Computed values

CdSb₂Sr₂ [Cmc2₁] / DD-r²SCANH+SOC / calculated E_g (direct) 1.303 eV